DFT results

Formula; Space group; System; Method; Result
YCu₂Si₂; -; (100) surface slab, thickness ≈ 8 Å, Ag substituted for the outermost Cu; DFT-PBEsol; "mean distance to the nearest neighbour 2.467 Å; height between the outermost atoms 6.211 Å; distance from a replaced site to the nearest atom of the rest of the film 2.407 Å"
Pt₅Zn₄Ga(1 0 1); #123; 5.6 Å thick film; DFT-PBEsol; "mean distance to the nearest neighbour 2.514 Å; distance between the film's outermost nuclei 5.000 Å; shortest distance between two atoms 2.463 Å"
Th2N2S; P-3m1; (11-20) surface, 15.9 Å film; DFT-HSE06; "mean distance to the nearest neighbour 2.445 Å; distance between the film's outermost nuclei 14.04 Å; shortest distance between two atoms 2.223 Å"
Ti4FeNi; Cmmm; (100) surface, 8.4 Å film; DFT-r2SCAN; "mean distance to the nearest neighbour 2.452 Å; distance between the film's outermost nuclei 6.363 Å; shortest distance between two atoms 2.401 Å"